[SevenNet-l3i5 (machine-learned potential)] ordered Ge0.5Si0.5O2 (space group Cmmm, #65), F(O) defect (next to 2 Ge and 1 Si), 1 out of 16: ΔE_sub = 0.54 eV
[r2SCAN meta-GGA] Al3PSb2 (space group Cm, #8), Sn(Al) defect (next to 2 P and 2 Sb), 1 out of 15 (remark: doubtful: it includes the strain energy of another functional's geometry): ΔE_sub = 1.39 eV
[MACE-MPA-0 (machine-learned potential)] OsCaSrH6 (space group F-43m, #216), Re(Os) defect, 1 out of 4: ΔE_sub = 1.55 eV
[DFT (PBEsol)] zinc-blende CdTe (space group F-43m), Al substituting for Cd, 1 in 16: ΔE_sub = 0.94 eV
[r2SCAN meta-GGA] ordered Si0.5Ge0.25Sn0.25 (space group R3m, #160), Ga(Sn) defect, 1 out of 7 (remark: doubtful: it includes the strain energy of another functional's geometry): ΔE_sub = -0.39 eV
[DFT (PBE)] Zn2Pt (space group Fm-3m, #225), Cu(Pt) defect, 1 out of 8 (remark: doubtful): ΔE_sub = 1.46 eV
[MACE-MPA-0+D3(BJ) (machine-learned potential)] CuInS2 (copper indium sulfide) (space group P63/mmc, #194), Cd(Cu) defect, 1 out of 8: ΔE_sub = 0.14 eV
[DFT (PBEsol)] Ni3CoSi8 (space group Pmmm, #47), Ga(Si) defect (next to 4 Ni), 1 out of 16: ΔE_sub = -0.01 eV
[DFT (PBE)] TiSiO4 (space group Cmmm), Nb substituting for Ti, 1 in 4: ΔE_sub = 1.28 eV
[rSCAN] C15 Au2Na, Ag(Au) defect, 1 out of 16 (remark: doubtful: it includes the strain energy of another functional's geometry): ΔE_sub = 0.34 eV
[RPBE] Sn2PtS4Se2, Sb substituting for Se in a sheet, 1 in 6 (remark: doubtful: it includes the strain energy of another functional's geometry): ΔE_sub = 1.16 eV
[PET-MAD-S 1.6 (machine-learned potential)] GaAlCO (space group P3m1), Si substituting for Al, 1 in 9: ΔE_sub = 2.13 eV
[DFT (PBE)] Sc2MnSe4 (space group I41/amd), Zn substituting for Mn, 1 in 4: ΔE_sub = -0.40 eV
[DFT (PBEsol)] Al4CuTi (space group I4/mmm, #139), Au(Cu) defect, 1 out of 4: ΔE_sub = -0.66 eV
[r²SCAN+SOC] AlTaTiC (space group P-3m1, #164), Zn(Al) defect, 1 out of 8 (remark: doubtful: it includes the strain energy of another functional's geometry): ΔE_sub = 0.71 eV
[r2SCAN meta-GGA] AlIn (space group P4/mmm), Pb substituting for In, 1 in 16 (remark: doubtful): ΔE_sub = 0.30 eV
[DFT-LDA] MoSn3S8 (space group R-3m), P substituting for S (next to 3 Sn), 1 in 16 (remark: doubtful: it includes the strain energy of another functional's geometry): ΔE_sub = 1.56 eV
[DFT (PBEsol)] SrS2 (strontium disulfide) (space group I4/mcm, #140), Br(S) defect, 1 out of 16: ΔE_sub = 0.32 eV
[TPSS] Au5Sb (space group R32, #155), Bi(Sb) defect, 1 out of 4 (remark: doubtful: it includes the strain energy of another functional's geometry): ΔE_sub = 0.14 eV
[PET-OMat-S (machine-learned potential)] monoclinic BeBr2 (beryllium dibromide) (space group C2/c), substitutional Ag on the Be site, 1 out of 10 (remark: doubtful: it includes the strain energy of another functional's geometry): ΔE_sub = 2.56 eV
[vdW-DF] AlSc5N6 (space group C2/m, #12), Mn(Sc) defect (site 1 of 3), 1 out of 15 (remark: doubtful: it includes the strain energy of another functional's geometry): ΔE_sub = 3.84 eV
[DFT (PBE)] PtPd2 (space group P-3m1), Ru substituting for Pd (next to 12 Pd), 1 in 16: ΔE_sub = 0.62 eV
[DFT-LDA] ordered Sn0.5Ge0.5O2 (space group Pmn21, #31), In(Sn) defect, 1 out of 4 (remark: doubtful: it includes the strain energy of another functional's geometry): ΔE_sub = 1.95 eV
[PET-OMat-S (machine-learned potential)] Sn2Ge5Si5 (space group Pm, #6), Sb(Si) defect (site 3 of 5), 1 out of 10: ΔE_sub = 0.49 eV
[rVV10] Pd2LaGe2 (space group I4/mmm, #139), Zr(La) defect, 1 out of 5 (remark: doubtful: it includes the strain energy of another functional's geometry): ΔE_sub = 1.78 eV
[PBE+D3] AlIn2As3 (space group P3m1, #156), Se(As) defect (site 5 of 6), 1 out of 24 (remark: doubtful: it includes the strain energy of another functional's geometry): ΔE_sub = -0.20 eV
[r2SCAN meta-GGA] pyrargyrite (Ag3SbS3) (space group R3c), Sn substituting for Sb, 1 in 6: ΔE_sub = 0.16 eV
[PET-OMat-S (machine-learned potential)] CaSb2 (calcium diantimonide) (space group P21/m, #11), Ge(Sb) defect (6-fold site), 1 out of 16: ΔE_sub = 0.26 eV
[DFT-LDA] LiBiF6 (space group R-3), Hf substituting for Bi, 1 in 4 (remark: doubtful: it includes the strain energy of another functional's geometry): ΔE_sub = -6.12 eV
[BLYP] ordered ZnS0.5Se0.5 (space group P3m1, #156), Cd(Zn) defect (next to 1 S and 3 Se), 1 out of 18 (remark: doubtful: it includes the strain energy of another functional's geometry): ΔE_sub = 0.32 eV
[DFT (PBE)] Al5GaAs6 (space group Pmm2, #25), P(As) defect (site 2 of 4), 1 out of 12 (remark: doubtful: it includes the strain energy of another functional's geometry): ΔE_sub = -0.18 eV
[LAK] Sn3Ge4Si3 (space group Cm), P substituting for Si (site 2 of 3), 1 in 9 (remark: doubtful: the k-mesh, or the interpolation on it, may be too coarse): ΔE_sub = -0.04 eV